DFT results

Calculations on MnSrGeO5 (Pbam) with r2SCAN+U yield a net magnetization of 0.00 Bohr magnetons per atom.

With r²SCAN, we obtain for Co2Zn7Cd3TlLiS13 (Cm) a net magnetization of 0.00 Bohr magnetons per atom.

With r²SCAN, we obtain for Sc3InN4 (P63/mmc) a net magnetization of 0.00 Bohr magnetons per atom.

Calculations on YLaSiS5 (P4/nmm) with r2SCAN+rVV10 yield a net magnetization of 0.00 Bohr magnetons per atom.

With r²SCAN, we obtain for Ti2FeCoSi (P1) a net magnetization of 0.32 Bohr magnetons per atom.

With rev-vdW-DF2, we obtain for B6C2F12 (R-3) a net magnetization of 0.00 Bohr magnetons per atom.

Calculations on AuFe2As (Pnma) with r2SCAN+rVV10 (remark: the magnetic order is undecided) yield a net magnetization of 1.28 Bohr magnetons per atom.

Calculations on SnCu4Te4 (P2/m) with r2SCAN+rVV10 yield a net magnetization of 0.00 Bohr magnetons per atom.

Calculations on Rh2Co (Immm) with r²SCAN yield a net magnetization of 1.28 Bohr magnetons per atom.

With r2SCAN+rVV10, we obtain for Ge2WO7 (C2221) a net magnetization of 0.00 Bohr magnetons per atom.

Calculations on PbGeAs2 (I-42d) with r2SCAN+rVV10 yield a net magnetization of 0.00 Bohr magnetons per atom.

With r²SCAN, we obtain for Pt2O3 (P-1) (remark: the magnetic order is undecided) a net magnetization of 0.03 Bohr magnetons per atom.

Calculations on CuLaSiTe4 (Cc) with HSE06+D3 yield a net magnetization of 0.00 Bohr magnetons per atom.

Calculations on InTe2 (P21/c) with r2SCAN+rVV10 yield a net magnetization of 0.00 Bohr magnetons per atom.

Calculations on IrNi2Fe2 (P-4m2) with r²SCAN (remark: the magnetic order is undecided) yield a net magnetization of 0.87 Bohr magnetons per atom.

With r2SCAN+rVV10, we obtain for Cd5TeSe4 (Imm2) a net magnetization of 0.00 Bohr magnetons per atom.